First-principles data

ceria (CeO2) (Fm-3m), As on O's site by r2SCAN (remark: this charge state isn't settled) => d_min(As–Ce), q = -1 2.60 angstrom, displacement of As from the lattice site in charge state -1 0.00 angstrom
amorphous Si3N4 with 4.3 NH2 and 4.3 NH per nm², GeH4 adsorbed, 1.16 nm² cell by r2SCAN+rVV10 (remark: one patch of a glass that a learned potential made; the slab has a lower form) => change in the surface-normal dipole moment per cell on adsorption, positive if its positive end is on the vacuum side -0.10 e Å, ZPVE contribution to the adsorption energy 0.04 eV, ΔS_ads^harm at 250 °C, 1 bar -122 J/(mol K)
NH3 adsorbate on a Ni/Si-terminated NiSi(010) slab (bulk axes b < a < c) by optB88-vdW//rev-vdW-DF2 (remark: the same calculation in rev-vdW-DF2 missed its lab check on binding energies) => free energy of adsorption with harmonic vibrational contributions at 200 °C and 10 Pa 0.12 eV, free energy of adsorption with harmonic vibrational contributions at 300 °C and 10 Pa 0.35 eV, free energy of adsorption with harmonic vibrational contributions at 400 °C and 10 Pa 0.58 eV
monoclinic Ga9Rh2 (P21/c, monoclinic), DFT-r2SCAN optimised structure, b0 < a0 < c0 by PBEsol + Boltzmann transport with a constant mean free path (remark: not checked against measurements) => Δρ⊥/ρ0 (orbital, averaged over three axes, Bλ = 100 T·nm) 3.8 %, Δρ⊥/ρ0 (orbital, averaged over three axes, Bλ = 1000 T·nm) 69 %, three-axis-averaged longitudinal orbital magnetoresistance at Bλ = 100 T·nm 1.9 %, three-axis-averaged longitudinal orbital magnetoresistance at Bλ = 1000 T·nm 29 %
silicon substituting for gallium near the interface of amorphous HfO2 on amorphous InGa3Zn2O8, 3.0 Å into the a-InGa3Zn2O8 from interface 1 by HISS (remark: one site in one model; shallow levels aren't counted) => q for E_VBM ≤ EF ≤ E_CBM in a-InGa3Zn2O8 1 e
AlClI3* → AlClI2* + I* on Al/Ir-terminated IrAl(110) by rev-vdW-DF2 (remark: the saddle has no imaginary mode on a rigid slab; further bonds break past the saddle) => Al-I bond length in the transition state (breaking bond) 3.39 angstrom, q_ads(TS), net Bader charge 0.18 e, E_ZPE(TS) − E_ZPE(IS) 0.00 eV
ZrO2:Si (Pca2₁, Si on 6.25% of cation sites), film constrained in plane to the (001) net of the polar phase, biaxially strained by +3%, own lowest-energy orientation, alloy modeled by one Zr30Si2O64 SQS by r2SCAN+rVV10 (remark: the best-oriented polar phase is strongly distorted) => V/N_cation 35.33 Å^3, average in-plane stress (positive = tensile, negative = compressive) 6.4 GPa
the reaction Cu(Me-amd)* + H* → Cu* + HMe-amd* on Cu(111), HMe-amd: N,N'-dimethylacetamidine, Me-amd: N,N'-dimethylacetamidinate by optB88-vdW//rev-vdW-DF2 (remark: the same calculation in rev-vdW-DF2 missed its lab check; the saddle is only one stage's, and another may be higher; DFT didn't follow the whole path) => Ea relative to separately adsorbed reactants 0.79 eV
gas-phase reaction Zn(OEt)2 + NH3 → Zn(NH2)(OEt) + EtOH by PBE0-D3(BJ) (remark: not checked against measurements) => ΔH_rxn at 298 K 14.6 kJ mol⁻¹, reaction entropy ΔSr (298 K, 1 bar) 29 J/(mol K)
thermal atomic layer deposition of TiSi2 on the Si-terminated (111) surface of C54-TiSi2 by sequential exposure to Ti(C6H6)2, SiCl4 and H2, doses: 10 Pa for 2 s then 100 Pa for 10 s then 100 Pa for 10 s, with 5 s purges by a mean-field microkinetic model on r2SCAN+rVV10//rev-vdW-DF2 (worse than guessing on published processes) (remark: this model missed its lab check; the model has no sink for the precursor's carbon, so any that stays limits growth; saturation is unsure, as dense layers rebuild the surface; no growth of TiSi2, with solid TiC favoured; that may be false, as this functional puts deposition too far uphill; not yet steady) => net Si growth per cycle at 200 °C 0.00 atoms/nm², net Ti growth per cycle at 200 °C 0.00 atoms/nm²
clean (110) facet of Mo, MoCl5 adsorbed on a full inhibitor layer of 3-hexyne (bound by hexyne → C6H9* + ½ H2; 3.3 per nm²), less one molecule per cell,, A = 1.54 nm², P = 10 Pa by transition-state theory on rev-vdW-DF2//r2SCAN+rVV10 (remark: not checked against measurements; with estimated vibrations) => log10 θ_mol,eq (fractional, non-reactive) at 400 °C 0.0
an isolated pair of neutral Co and Cd atoms, lowest electronic state found by scalar-relativistic r2SCAN => HOMO level at 2.2 Å separation -4.18 eV, HOMO level at 2.4 Å separation -3.94 eV
Si-Si bond cleavage in SiH(SiH3)2-SiH3 (a cluster model of silicon) by OH⁻ in aqueous solution, extra explicit waters: 3, etchant: 1 M, mechanism: associative by r2SCAN-D4/SMD//B3LYP-D4 (remark: this method missed its lab check) => reactant-complex free energy at 25 °C, referenced to the free reactants 33.2 kJ mol⁻¹, activation free energy from the separated reactants to the first transition state (Si–O bond formation) at 25 °C 52.6 kJ mol⁻¹, G(first intermediate, adduct) − G(separated reactants) at 25 °C 38.5 kJ mol⁻¹, Gibbs energy change from the separated reactants to transition state 2 (Si–Si bond scission) at 25 °C 67.7 kJ mol⁻¹, relative Gibbs energy ΔG of INT2 (bond cleaved, incoming group bound to the central atom, 25 °C, separated reactants as zero) 48.8 kJ mol⁻¹, Gibbs free energy of TS3 (H transfer) relative to the separated reactants at 25 °C 43.3 kJ mol⁻¹
diamond cubic Si (Fd-3m), Ga on Si's site next to interstitial C, net spin 0 μB at charge +1 and 1 μB at charge 0, in a metastable form at charge 0 by DD-r2SCAN (remark: it has rearranged away from the named sites; such values missed their lab check) => vertical photoionisation energy for electron release from charge state 0 0.78 eV, photon energy of vertical emission on hole capture at charge 0, if radiative 0.37 eV
gaseous AsF2Br, name: bromodifluoroarsine by B2GP-PLYP-D3(BJ)//ωB97X-D3(BJ) (remark: not checked against measurements) => IP_ad 11.02 eV, electron affinity (adiabatic) 1.41 eV, anion vertical detachment energy 3.53 eV
α-cristobalite SiO2(101) surface with 4.9 single silanol groups per nm², C atom (in C4H12NO3Si; bonded to 3 H and Si; one of 2 alike) of the adsorbed product of the step O-SiMe2(NMe2)* + O3 → O-SiMe2(NMeCH2-OOOH)* (earlier: SiMe2(NMe2)2 binds at O-H and loses NMe2 as HNMe2), adsorbed at a surface density of 0.61 × 10¹⁴ per cm² by r2SCAN ΔSCF on r2SCAN+rVV10 geometries (remark: not checked against measurements; the product may have lower forms) => C 1s photoemission peak shift on the binding-energy scale, taking C coordinated to 3 H and one Si in vapor-phase SiMe2(NMe2)2 as zero 0.22 eV, C 1s core-electron binding-energy shift excluding final-state effects, relative to C coordinated by 3 H and Si in gas-phase SiMe₂(NMe₂)₂ 0.76 eV, final-state (FS) component of the C 1s core-electron binding energy shift from C coordinated by 3 H and one Si in gas-phase bis(dimethylamino)dimethylsilane (BDMADMS) -0.54 eV